{"compound": "fcc Pt (100)/tetragonal SrO2 (001) interface", "method": "r²SCAN+rVV10 with HSE06 band edges", "remark": "this method failed a lab check: a barrier's change between two metals on one substrate", "electron barrier [eV]": 3.02, "hole barrier [eV]": 1.69}
{"compound": "interstitial F at the Si0.75Ge0.25/Si(110) interface", "system": "at a coverage of 0.6 × 10¹⁴ atoms cm⁻²", "method": "DFT-r2SCAN", "remark": "the alloy is an ordered stand-in", "segregation energy (from the interior of Si) [eV]": -0.07, "segregation energy (from the interior of Si0.75Ge0.25) [eV]": 0.01}
{"compound": "InGaP2 (001) with a Co2Si overlayer", "method": "DFT-r2SCAN", "interface energy [J/m²]": 1.24}
{"compound": "LaOs2 on 4H-SiC(000-1)", "method": "DFT-r2SCAN", "interface energy [J/m²]": 1.34}
{"compound": "Zr on ZnO(0001)", "method": "DFT-r2SCAN", "interface energy [J/m²]": -6.87}
{"compound": "1L-Mo0.5W0.5Se2/1L-WSe2", "method": "r²SCAN+rVV10 with HSE06 band edges", "electron barrier from the lower sheet into the upper [eV]": -0.143}
{"compound": "tetragonal AlInP2 (100) [zincblende (110)]/tetragonal AlGaAs2 (100) [zincblende (110)] interface", "method": "r²SCAN+rVV10", "work of separation [J/m²]": 2.14, "shortest distance across [Å]": 2.36, "interface dipole [eV]": 0.08}
{"compound": "tetragonal BaSrTi2O6 (100) [perovskite (110)] on cubic Rb2S (110)", "method": "r²SCAN+rVV10 with HSE06 band edges", "valence offset (film less substrate) [eV]": -1.13, "conduction offset (film less substrate) [eV]": -0.79}
{"compound": "cubic BaNbO3 (110)/hexagonal VB2 (10-11) interface", "method": "r²SCAN+rVV10", "work of separation [J/m²]": 1.65, "shortest distance across [Å]": 1.49, "contact potential [eV]": -1.62}
{"compound": "L12 VIr3 (100)/cubic ScAs (100) interface", "method": "r²SCAN+rVV10", "work of separation [J/m²]": 3.92, "shortest distance across [Å]": 2.54, "contact potential [eV]": 0.82}
{"compound": "1L-MoS2/1L-ZrS2", "method": "r²SCAN+rVV10 with HSE06 band edges", "remark": "this method failed a lab check: barrier for holes", "hole barrier from the lower sheet into the upper [eV]": -0.745}
{"compound": "amorphous Al0.5Si0.5N1.17 on Si", "method": "dielectric-dependent PBE0", "remark": "a learned potential made the glass; this method failed its lab check", "calculated insulator gap [eV]": 4.263}
{"compound": "hexagonal YB2 (10-10)/rhombohedral Bi2Te3 (0001) interface", "method": "r²SCAN+rVV10", "remark": "this method failed a lab check: work of separation", "work of separation [J/m²]": 1.64}
{"compound": "amorphous SiO2/largely crystalline HfO2 with a layer of Ba oxide at 3.6×10¹⁴ cations/cm²", "method": "r²SCAN with HSE06's opening", "remark": "a learned potential made the glass; this method failed its lab check", "calculated slab gap [eV]": 4.843}
{"compound": "Si (100) with a Hf5Si3 overlayer, with Mg segregated at the interface", "method": "DFT-r2SCAN", "interface energy [J/m²]": 0.85}
{"compound": "P2/c ScNbO4(110) on Cmc21 BaZnF4(010)", "method": "r²SCAN+rVV10 with HSE06 band edges", "valence offset (film less substrate) [eV]": 1.85, "conduction offset (film less substrate) [eV]": -0.18}